DFT results

F interstitial in 1:3:2 (In:Ga:Zn) amorphous In-Ga-Zn oxide (site where it relaxes to a fluoride ion in the -1 charge state, F coordinated to Zn (1.95 Å) and Ga (1.98 Å), Fermi level at the CBM, relative to ½F₂) was studied in HSE06 hybrid DFT (remark: a learned potential made the glass; not checked against measurements; one site in one model), where its E_form, charge state -1 equals -3.45 eV. Within r2SCAN molecular dynamics, a recoiling S atom in S2 W1 (2H stacking, PKA with 3 bonded W, 150-atom cell, 0 K, lattice from r2SCAN+rVV10, launched along [0.7 0.3 -1 0.48] (31° from a bonded neighbour), path 0.8 Å from the S atom 4.4 Å in front) is found to have a maximum kinetic energy of any atom other than the PKA at a recoil energy of 29.7 eV of 6.3 eV, a maximum kinetic energy of any atom other than the PKA at a recoil energy of 35.7 eV of 6.6 eV, a maximum kinetic energy of any atom other than the PKA at a recoil energy of 42.8 eV of 7.7 eV, a maximum kinetic energy of any atom other than the PKA at a recoil energy of 51.4 eV of 7.8 eV, a maximum kinetic energy of any atom other than the PKA at a recoil energy of 56.3 eV of 7.7 eV and a maximum kinetic energy of any atom other than the PKA at a recoil energy of 61.6 eV of 12.5 eV. polar orthorhombic (Pca21) HfO₂ with N on 1.56% of the anion sites and H on 1.56% of the anion sites (Hf₃₂O₆₂NH simulation cell under stress-free conditions, homogeneous 180° switching through the Pbcm structure with oxygen crossing the metal-atom planes) was studied in r2SCAN+rVV10 (remark: this method missed its lab check; real films switch at far lower fields), where its forward-switching intrinsic Ec, from the steepest gradient of the energy–polarization path equals 19.2 MV/cm and its Ec,int from the path's maximum slope, backward direction equals 18.9 MV/cm. Within rev-vdW-DF2, the band of the Mo-Cl stretch of Cl bonded to Mo and Ru (one mode per cell) at the reacting site after the step MoO2Cl2 → MoO2Cl* + Cl* on Ru(0001) surface with a (2×2) overlayer of O in hcp hollows at 0.25 ML coverage (A_cell = 1.0 nm²) (remark: not checked against measurements; the product may have lower forms) is found to have an IR band intensity per simulation cell (electric field along the surface normal) of 0.8 km/mol. Within ωB97M-V//r2SCAN+rVV10, the reaction O-H* + AlMe2(OiPr) → O-AlMe(OiPr)* + CH4 (first ligand exchange) on hydroxylated wurtzite ZnO (101̄0) with terminal OH, bridging OH and H₂O densities of 3.0, 3.0 and 3.0 nm⁻² respectively (lateral cell area of 1.34 nm²) (remark: r2SCAN+rVV10 missed its lab check on barriers) is found to have a transition-state energy relative to the adsorbed state of 1.01 eV, a ΔE‡ measured from the infinitely separated reactants of -1.15 eV and an Eb,rev referenced to the adsorbed products of 0.96 eV. The reaction O-H* + O-SiH2(NEt2)* → (O)2SiH2* + HNEt2 (later ligand exchange; following O-H* + SiH2(NEt2)2 → O-SiH2(NEt2)* + HNEt2; the grafted Si is bonded to one O of the surface) on hydroxylated m-HfO₂(1̄11) with 2.3 terminal and 2.3 bridging OH per nm² (lateral cell size 1.31 nm²) was studied in RPBE//r2SCAN+rVV10 (remark: r2SCAN+rVV10 missed its lab check on barriers; other bonds change too; the path ends above the lowest product, and the step's own rise may be far lower), where its overall Ea (max. rise from any state to a later state, incl. desorption) equals 0.61 eV. Within r2SCAN meta-GGA, an O atom (bonded to 2 In, 1 Ga and 1 Zn; to 2 In and 1 Ga without the defect; 2.99 Å from the defect) at an O vacancy holding two H (charge 0; as two H on metals; the missing O was bonded to 2 In and 2 Zn; nearest metals In at 2.0 Å, Zn at 2.0 Å, Zn at 2.2 Å, In at 2.7 Å and Ga at 3.3 Å) in amorphous InGaZnO₄ cooled from the melt at 3 K/ps (remark: such values missed their lab check; a learned potential made the glass) is found to have a ¹⁷O quadrupole coupling C_Q (eQV_zz/h) of -2.58 MHz and an EFG asymmetry parameter η of 0.47. Within r2SCAN+rVV10, monoclinic P21/c HfO₂ with 6.25% cation-site Lu doping and 1.56% of O sites vacant for charge compensation (-2% biaxial strain relative to the polar phase's (111) plane, lowest-energy orientation for this phase, one Hf₃₀Lu₂O₆₃ SQS cell) (remark: the monoclinic phase is strongly distorted) is found to have a mean atomic charge of Lu from Bader analysis of 2.21 e, a mean atomic charge of Hf from Bader analysis of 2.72 e and a mean atomic charge of O from Bader analysis of -1.37 e.